{"compound": "AuCs", "space_group": "Cmcm", "method": "GGA-PBE", "total magnetic moment per atom [μB per atom]": 0.00}
{"compound": "CsSbS2", "space_group": "P21/c", "method": "r2SCAN+rVV10", "total magnetic moment per atom [μB per atom]": 0.00}
{"compound": "KI", "space_group": "P63/mmc", "method": "r2SCAN+rVV10", "total magnetic moment per atom [μB per atom]": 0.00}
{"compound": "Rb9Ni8O17", "space_group": "Imm2", "method": "r2SCAN+U", "total magnetic moment per atom [μB per atom]": 0.26}
{"compound": "Al2CuPN4", "space_group": "P-42m", "method": "r2SCANh", "total magnetic moment per atom [μB per atom]": 0.00}
{"compound": "Co2Fe2Ge", "space_group": "R-3m", "method": "r²SCAN", "total magnetic moment per atom [μB per atom]": 1.72}
{"compound": "CrCuTlF6", "space_group": "C2/c", "method": "r2SCAN+rVV10", "total magnetic moment per atom [μB per atom]": 0.00}
{"compound": "Cr3Lu2O12", "space_group": "P1", "method": "r2SCAN+U", "total magnetic moment per atom [μB per atom]": 0.00}
{"compound": "Cu11Cs14O13", "space_group": "C2", "method": "r²SCAN", "remark": "the magnetic order is undecided", "total magnetic moment per atom [μB per atom]": 0.03}
{"compound": "LaGeTe", "space_group": "Pnma", "method": "GGA-PBE", "total magnetic moment per atom [μB per atom]": 0.00}
{"compound": "Mg2GeTeBr4", "space_group": "P-3m1", "method": "r²SCAN", "total magnetic moment per atom [μB per atom]": 0.00}
{"compound": "Pt5FeMnZr", "space_group": "I4mm", "method": "r²SCAN", "total magnetic moment per atom [μB per atom]": 0.00}
{"compound": "CoMnS2", "space_group": "I-42d", "method": "r2SCAN+rVV10", "total magnetic moment per atom [μB per atom]": 0.50}
{"compound": "Ni9Se6S2", "space_group": "Fm-3m", "method": "GGA-PBE", "total magnetic moment per atom [μB per atom]": 0.00}
{"compound": "Re3Se4Br", "space_group": "P-1", "method": "r2SCAN+rVV10", "total magnetic moment per atom [μB per atom]": 0.00}
{"compound": "Pa2MnO6", "space_group": "Immm", "method": "r2SCAN+U", "total magnetic moment per atom [μB per atom]": 0.00}
{"compound": "ZnAl2S4", "space_group": "I-42m", "method": "r²SCAN", "total magnetic moment per atom [μB per atom]": 0.00}
{"compound": "C12N8S2", "space_group": "C2/m", "method": "r2SCAN+D4", "total magnetic moment per atom [μB per atom]": 0.00}
{"compound": "Pa2O5", "space_group": "Pbam", "method": "r²SCAN", "total magnetic moment per atom [μB per atom]": 0.00}
{"compound": "Mn3BeO4", "space_group": "P-43m", "method": "r2SCAN+U", "total magnetic moment per atom [μB per atom]": 0.00}
{"compound": "VNiLiF6", "space_group": "P42nm", "method": "r²SCAN", "total magnetic moment per atom [μB per atom]": 0.00}
{"compound": "Bi3Eu4", "space_group": "I-43d", "method": "r2SCAN+rVV10", "remark": "the magnetic order is undecided", "total magnetic moment per atom [μB per atom]": 3.87}
{"compound": "NiCoLaB2", "space_group": "I-4m2", "method": "r²SCAN", "total magnetic moment per atom [μB per atom]": 0.00}
{"compound": "PdIrB", "space_group": "Fdd2", "method": "GGA-PBE", "total magnetic moment per atom [μB per atom]": 0.00}